Simulation summary

## sapphire (Al₂O₃), vacancy–C complex (V_O–C_O), charge -1, C1 symmetry, local vibrational mode: the 2nd highest of 2
HSE06 at r2SCAN's lattice results
remark: its lab check passed, but had no case like this; may lie within the host's longitudinal optical band
harmonic wavenumber: 912 cm-1

## α-cristobalite SiO2(101) with 4.9 single silanols per nm², band of the bend of OH bonded to Ru (one mode per cell) at the reacting site after the step O-Ru(C5H5)* + H2O + H2O → O-Ru(OH)* + CpH + H2O (earlier: RuCp2 binds at O-H and loses Cp as CpH), 1.6 nm² cell
r2SCAN+rVV10 results
remark: such values missed their lab check in r2SCAN+rVV10; the product may have lower forms
harmonic wavenumber: 600 cm-1
harmonic wavenumber with D in place of H: 447 cm-1